Computed values

Crystal, Space group, Theory, Energy of bipolar splitting [eV]
orthorhombic VMnNaO4, No. 62, r²SCAN+U, 0.00